Simulation summary

compound	space group	method	result
VMo₄Si₁₀	I4/mmm	PET-OMAD-S (machine-learned potential)	elastic constant C44 162.5 GPa; ν (Hill average) 0.186; longitudinal sound speed in the polycrystalline material 8.179 km/s; polycrystalline transverse sound velocity 5.079 km/s; elastic-constant Debye temperature TD 706.7 K
LuScF₆	P-3m1	SevenNet-l3i5+D3(BJ) (machine-learned potential)	elastic constant C44 32.21 GPa